Task: estimate the HSE result for trigonal Rb₃AcAs₂O₈ (space group No. 164).
Answer: theoretical lowest direct bandgap 5.48 eV, bandgap calculated with spin–orbit coupling (SOC) 5.43 eV and theoretical Eg^dir (with SOC) 5.43 eV

Task: estimate the r²SCAN result for tetragonal Cu₃SrSi (space group No. 129).
Answer: 4d-projected local density of states at the Fermi level per eV per strontium atom 0.83, 3d-projected local density of states at the Fermi level per eV per copper atom 0.067 and 3p-projected local density of states at the Fermi level per eV per silicon atom 0.30

Task: estimate the r²SCAN result for tetragonal Mo₇Nb (space group No. 123).
Answer: first-neighbor distance r(Mo–Mo) 2.73 angstrom and dNN(Nb–Mo) 2.75 angstrom

Task: estimate the r²SCAN result for Ba3ZnGa2 (space group Cmmm).
Answer: unscreened Drude plasma energy 4.02 eV, unscreened plasma energy (minimum over polarisation directions) 3.46 eV, energy of the lowest-lying plasmon 8.87 eV, plasmonic quality factor −ε1/ε2 at 633 nm 0.75, total solar absorptance of an opaque surface 33 % and visible transmittance T_vis at a film thickness of 10 nm 35 %

Q: What does r²SCAN give for La4Ir6O19 (space group I23)?
A: The G is 63.2 GPa, the modulus of elasticity is 164 GPa, the Poisson coefficient is 0.30, the density ρ is 8.98 g/cc, the K is 137 GPa and the elastic anisotropy index Aᵁ is 0.55.

Q: What does r²SCAN give for trigonal InZn₆Ba₂ (space group No. 164)?
A: The unscreened Drude plasma energy is 4.42 eV, the unscreened plasma energy (minimum over polarisation directions) is 4.05 eV, the energy of the lowest-lying plasmon is 10.24 eV, the plasmonic quality factor −ε1/ε2 at 633 nm is 0.67, the total solar absorptance of an opaque surface is 31 % and the visible transmittance T_vis at a film thickness of 10 nm is 25 %.

Task: estimate the r²SCAN result for tetragonal SnCoTi₄ (space group No. 124).
Answer: magnitude of e²qQ/h at the Co site 18.3 MHz, highest-frequency Co NQR line 3.92 MHz, Vzz at the Sn nucleus 14.1 ×10²¹ V/m² and ηQ(Sn) 0.00

Q: What does r²SCAN give for Ca2Ni4PdAs3 (space group P-4m2)?
A: The absorptive part of the interband relative permittivity at 0.5 eV is 50, the absorptive part of the interband relative permittivity at 0.75 eV is 23, the absorptive part of the interband relative permittivity at 1 eV is 20, the absorptive part of the interband relative permittivity at 1.25 eV is 21, the absorptive part of the interband relative permittivity at 1.5 eV is 20 and the absorptive part of the interband relative permittivity at 2 eV is 15.